When Ni₁₁Mo₃C₂ (space group Cmmm, #65) is calculated with DFT-r2SCAN, the magnetic moment per atom is 0.0 μ_B/atom.
We ran r²SCAN+rVV10 on BeZn₂S₃ (space group Cmc2₁, #36) and found that its ρ_calc is 3.73 g/cm^3, its E_hull (compound itself excluded from the hull) is 10 meV/atom and its E_coh per atom is 3.80 eV per atom.
We ran DFT-HSE06 on BaBiO₅N (space group Cm, #8) and found that its calculated band-gap energy is 3.4 eV.
We ran DFT-r2SCAN on Al₃Pd₁₂Ta (space group P4/mmm, #123) and found that its mean energy for a set of vacant lattice sites is 1.18 eV.
We ran HSEsol on CaB2C2 (space group I4/mcm) and found that its magnetic moment per atom is 0.0 μ_B/atom.
We ran DD-r²SCANH with spin-orbit coupling on Al₆La₄SrO₁₆ (space group Pm, #6) and found that its calculated band-gap energy is 6.5 eV.
We ran a learned potential, on slabs that it relaxed and DFT didn't on Cu₃Y₂O₆ (space group C2/m, #12) and found that its weighted surface energy ⟨γ⟩ from the Wulff construction (slabs optimised with an ML potential, not with DFT) is 0.83 J m-2, its relative area of the predominant {hkl} family on the equilibrium crystal shape (ECS), from MLIP-optimized slabs without DFT reoptimization is 57 %, its flatness of the equilibrium crystal shape from slabs relaxed with a machine-learning potential rather than DFT is 2.81, its equilibrium morphology elongation (slabs optimised with an ML potential, not with DFT) is 1.01 and its sphericity Ψ of the Wulff construction from slabs optimized with a machine-learned interatomic potential and not with DFT is 0.77.
We ran DFT-r2SCAN on ordered Sc₀.₀₆₂₅Ga₀.₉₃₇₅N (space group I4̄3m, #217) and found that its G is 102 GPa and its modulus of elasticity is 261 GPa.
We ran DFT-r2SCAN on Lu2O2Te (space group Pnma) and found that its volume is 19 Å3/atom.
When Sr₃GeN₃ (space group R3̄, #148) is calculated with the study of doping limits (r²SCAN, against HSE06's band edges), the p-type doping limit above the VBM is -0.02 eV and the n-type doping limit below the conduction band minimum is -0.41 eV.
We ran DFT-r2SCAN on Co₃VTa₂ (space group P6₃/mmc, #194) (remark: the magnetic order is undecided) and found that its magnetic moment per atom is 0.2 μ_B/atom.
When Cu2GaS3 (space group Cc) is calculated with DFT-r2SCAN, the magnetic moment per atom is 0.0 μ_B/atom.